First-principles data

At the GGA-PBE level, NbTiSi2 in No. 65 (+2.4% equibiaxial strain in (001)) shows a near-Fermi-level density of states (DOS, window half-width ≈ 0.2 eV) of 0.522 states/eV per atom, an elastic strain energy of 10.37 meV atom⁻¹ and an average in-plane normal stress (+ tensile, − compressive) of 4.316 GPa.

According to rigid-ion Morse (force field), ordered Mg0.5Zn0.5O in No. 166 has a total energy with respect to the Cm structure of -95.54 meV atom⁻¹.

At the r²SCAN level, ordered VW0.5Mo0.5Si4 in No. 35 shows a cell volume per atom of 13.0 Å3/atom.

According to GGA-PBEsol, Ni3Cu3Sn2 in R3m has a near-Fermi-level density of states (DOS, window half-width ≈ 0.2 eV) of 0.452 states/eV per atom.

According to MACE-MPA-0 (machine-learned potential), TaBiSe4 in No. 65 has a lowest ω_opt(Γ) (< 0 if imaginary) of -59.86 cm⁻¹.

At the GGA-PBEsol level, wurtzite CdTe in P63mc shows a unit-cell parameter a of 4.569 Å, a unit cell dimension c of 7.494 Å, a mass density of 5.884 g/cm3, an average nearest-neighbor distance of 2.801 Å, a distance from tellurium to the closest atom in its first coordination shell of 2.801 Å and a first-shell Te bond distance (max.) of 2.805 Å. In the lab, it shows a = 4.57, c = 7.47 Å (wurtzite, 298 K) and a density of 5.9 g/cm³ (wurtzite, 300 K).

According to r²SCAN, Pb3CuZr5 in No. 193 (+1% equibiaxial strain in (10-10)) has a near-Fermi-level density of states (DOS, window half-width ≈ 0.4 eV) of 0.733 states/eV per atom, an elastic strain energy of 2.919 meV atom⁻¹ and an average in-plane normal stress (+ tensile, − compressive) of 2.078 GPa.

According to GGA-PBEsol, cubic ZrSrO3 has a Poisson's ratio (Voigt–Reuss–Hill average) of 0.259, a speed of sound (longitudinal, polycrystalline) of 7.374 km/s, a S-wave velocity of the polycrystalline material of 4.204 km/s and an elastic-constant Debye temperature TD of 576.0 K. Experiment gives ZrSrO3 (Pnma) a Poisson's ratio of 0.25.

At the r²SCAN level, an isolated sheet of ordered VSe1.5Te0.5 (-1.2% in-plane biaxial strain) shows a largest local spin magnetic moment μ_spin of 1.180 Bohr magnetons.

According to vdW-DF-cx, CsCl-type MoTa (+1% equibiaxial strain in (111)) has a calculated VBM–CBM gap of 0.00 eV.

At the PBE+D3(BJ) level, Li4Ga4S3Se5 in P3m1 shows a formation energy per atom of -0.61 eV/atom.

According to GGA-PBEsol, Al2GaN3 in No. 8 (-1.5% equibiaxial strain in (010)) has a unit-cell parameter a of 11.31 Å, a lattice constant b of 3.169 Å, a unit cell dimension c of 7.308 Å, a mass density of 4.347 g/cm3, an average nearest-neighbor distance of 1.887 Å and a distance from aluminum to the closest atom in its first coordination shell of 1.874 Å.